Computed values

Formula & Space group & Theory & Heat of formation [eV/atom] \\
\hline
KCuP$_{2}$S$_{5}$ & P2$_{1}$/c & DFT-r2SCAN & -0.60 \\
CsMoBr₆ & #15 & r2SCAN+U+rVV10 & -0.92 \\
Eu$_{5}$Si$_{3}$ (europium silicide) & I4/mcm & DFT-r2SCAN & -0.59 \\
Zn$_{3}$AsI$_{3}$ & Pm & r2SCAN+rVV10 & -0.52 \\
RhTe6Cl3 & R-3c & r2SCAN+rVV10 & -0.49 \\
HfV$_{2}$Pd$_{9}$ intermetallic & P4/mmm & DFT-r2SCAN & -0.47 \\
Y$_{5}$PtGa$_{2}$ intermetallic & I4/mcm & DFT-r2SCAN & -0.72 \\
CaSnB & P-6m2 & DFT-r2SCAN & -0.08 \\
Ti$_{3}$PdO (titanium palladium oxide) & Cmcm & DFT-r2SCAN & -1.40 \\
Ra3CoO5 & I4/mcm & r2SCAN+U & -2.27 \\
BaScB12 & Fm-3m & DFT-r2SCAN & -0.36 \\
C$_{4}$H$_{2}$N$_{2}$NiO$_{5}$S & P2$_{1}$ & r2SCAN+rVV10 & -0.70 \\
CaLaMnCrO$_{6}$ & Pc & r2SCAN+U & -2.88 \\
ordered SrRh$_{2}$In$_{0.5}$Ga$_{1.5}$ & P$\bar{4}$m2 & DFT-r2SCAN & -0.68 \\
SrCaAg2 & P4/mmm & DFT-r2SCAN & -0.25 \\
Sc$_{3}$AgC (scandium silver carbide) & Pm$\bar{3}$m & DFT-r2SCAN & -0.46 \\